| crystal | space group | case | method | D(E) averaged from about 0.2 eV below to about 0.2 eV above EF [states/eV per atom] |
|---|---|---|---|---|
| hexagonal tantalum carbide | P-62m | in the TaN lattice | DFT-LDA | 0.661 |